Simulation summary

According to HSE, a (100) film of SrMnRhGe₂ (about 8 Å thick, with copper in place of the outermost manganese) has a calculated Eg of 0.00 eV.
According to DFT-LDA, Y₃Co₂Sn₃ in P1̄, #2 has a density of states within about 0.4 eV of the Fermi energy of 0.686 states/eV per atom.
According to r²SCAN, Ga substituting for Al (next to 4 P) in Al4NP3 in Amm2 (1 in 24) has an a of 3.673 angstrom, a b-axis lattice constant of 7.388 angstrom, a cell parameter along the c axis of 10.36 angstrom, a mean distance between the dopant and its 4 nearest neighbours of 2.278 angstrom and a change in average atomic volume of -0.136 %.
At the HSE level, BaCaAsF in P4/nmm, #129 shows an a of 4.746 angstrom, a cell parameter along the c axis of 9.577 angstrom, a density ρ of 4.178 g/cm3, an average nearest-neighbor distance ⟨dNN⟩ of 2.804 angstrom and a shortest interatomic distance of 2.688 angstrom.
At the HSE level, Pd₇Cu₄In(001) in P1̄, #2 (film thickness 6.6 Å) shows an electron work function of 4.84 eV.
According to MS-B86bl, ordered GaP₀.₅As₀.₅(010) in P2₁/m, #11 (film thickness 5.9 Å) (remark: doubtful: it includes the strain energy of another functional's geometry) has a γ_surf of 0.74 J/m^2.
According to DFT-LDA, ordered In₀.₂Ga₀.₈Sb(100) in I4̄, #82 (film thickness 19.6 Å) (remark: doubtful: it includes the strain energy of another functional's geometry) has a γ_surf of 0.78 J/m^2.
According to HISS, Rb₂LiRhH₆(112̄0) in P3̄m1, #164 (film thickness 5.9 Å) has a calculated direct gap Eg,dir of 4.313 eV.
At the mBEEF level, a neutral H interstitial in Ca2Pd3Bi in R-3m (24-atom cell, from the pure elements) (remark: doubtful: it includes the strain energy of another functional's geometry) shows a defect formation energy of -0.04 eV.
According to WC, a neutral tantalum vacancy (V_{Ta}) in Ta₂Mo₃ in R3̄m, #166 (calculated in a cell of 35 atoms) has a density of states within about 0.4 eV of the Fermi energy of 0.655 states/eV per atom.
According to GGA-PBEsol, CoPdSi in P4/nmm, #129 has a density of states within about 0.4 eV of the Fermi energy of 0.863 states/eV per atom.
According to r²SCAN+rVV10, a sheet of LaHBr₂ in P6₃/mmc, #194 (N = 3 layers) has a valence band maximum below the vacuum level of 7.43 eV.
According to WC, NbNi in P4/mmm, #123 has a density of states within about 0.2 eV of the Fermi energy of 0.916 states/eV per atom and a mean Fermi velocity ⟨vF⟩ of 4.432 10⁵ m/s.
At the DFT-LDA level, a zinc dopant on an aluminum site (Zn_{Al}) (next to 3 As and 1 P) in Al₂BPAs₂ in P3m1, #156 (1/8 substitution) (remark: doubtful) shows a ΔE_sub of 0.84 eV.
At the r²SCAN level, an indium dopant on a magnesium site (In_{Mg}) (next to 8 Mg) in Mg₁₄YSc in P4/mmm, #123 (dopant: In, 3.57%) shows a density of states within about 0.4 eV of the Fermi energy of 0.494 states/eV per atom.
At the HISS level, Ca₂SnTe₃(112̄0) in P3̄m1, #164 (film thickness 11.1 Å) shows a calculated direct gap Eg,dir of 1.370 eV.